DFT results

Zn$_5$In$_4$As$_4$Te$_5$ (Imm2)
functional: HSE06
calculated energy gap: 1.32 eV

IrMo$_{17}$S$_{36}$ (Cm)
functional: HSE06+D3
remark: the magnetic order is undecided
magnetic moment: 0.02 μ_B/atom

Os$_2$GeSi$_2$ (Pbcn)
functional: PBEsol
average volume per atom: 14.3 A^3/atom

LiSm2SbO6 (P21/c)
functional: r2SCAN
average volume per atom: 12.2 A^3/atom

InCl (Cmcm), interstitial H
functional: the study of a defect (r2SCAN+rVV10, against HSE06's band edges)
energy of formation of the defect with the Fermi energy at the gap centre, in the growth limit that favours it: 1.36 eV

Na$_5$WSbSe$_8$ (C2)
functional: r2SCAN
K$_0$: 15 GPa

HgAsP (R3m)
functional: r2SCAN+rVV10
elastic shear modulus: 15 GPa
modulus of elasticity: 39 GPa

NaGdI4 (P2/c)
functional: r2SCAN
ρ: 4.48 g/cm3
ΔE vs. competing phases: 5 meV per atom
crystal binding energy relative to isolated atoms: 3.26 eV atom⁻¹

KAgCuNbSe$_4$ (Ama2)
functional: r2SCAN+rVV10
ρ: 4.75 g/cm3
ΔE vs. competing phases: 8 meV per atom
crystal binding energy relative to isolated atoms: 4.00 eV atom⁻¹

Pt$_5$ZnSe (P4/mmm)
functional: r2SCAN
K$_0$: 182 GPa

Mn$_2$C (I4$_1$/amd)
functional: r2SCAN
largest atomic magnetic moment: 3.04 μB
μ_0M_s: 0.00 T
magnitude of the spin polarisation of the Fermi-level density of states: 0.00 %
ferromagnetic stabilization energy relative to the lowest competing magnetic order: -17 meV per magnetic atom

Pb$_2$InTe$_2$Br (P2$_1$/m)
functional: r2SCAN+rVV10
average volume per atom: 33.1 A^3/atom